Simulation summary

| crystal | space group | method | n$_{∞}$ | electronic part of the relative permittivity (ε$_{el}$) | n at 589 nm | Δn (long-wavelength limit) | Δn at 589 nm | Abbe number (ν$_{d}$) |
|---|---|---|---|---|---|---|---|---|
| monoclinic Y$_{2}$VO$_{5}$ | C2/c | r²SCAN+U shifted to the HSE06 gap | 1.93 | 3.72 | 1.97 | 0.074 | 0.078 | 29 |